According to HISS, N on O's site near the interface of amorphous SiO2 on amorphous InGaZnO4 (model 2) (1.5 Å from interface 1 on the amorphous InGaZnO4 side) (remark: one site in one model; one charge is only metastable; the glass itself may hold the carrier; the defect moves or rebonds away from this site; a nearby site is lower; a lower state of another sort isn't counted; includes a wider rearrangement of the stack; an unsure charge correction; the same calculation in HSE06 missed its lab check) has a defect level (+4/+3) above E_V of a-InGaZnO4 of 4.04 eV.

According to r2SCAN, In on Hf's site near the interface of amorphous HfO2 on amorphous InGaZnO4 (1.5 Å into the amorphous HfO2 from interface 1, at a site bonded to 6 O) (remark: one site in one model; a metastable level in HSE06; includes a wider rearrangement of the stack; involves a charge at which the stack's own anions bond to each other; not converged with the cell's size; the same calculation in HSE06 missed its lab check) has a defect level (+1/0) above E_V of a-InGaZnO4 of 1.01 eV.

According to r2SCAN, N replacing O near the interface of an amorphous Al2O3 layer on amorphous InGaZnO4 (0.6 Å from interface 2 on the amorphous InGaZnO4 side) (remark: one site in one model; one charge is only metastable; the glass itself may hold the carrier; includes a wider rearrangement of the stack; an unsure charge correction; its depth differs with its charge; the same calculation in HSE06 missed its lab check) has a defect level (+4/+3) above E_V of a-InGaZnO4 of 1.67 eV.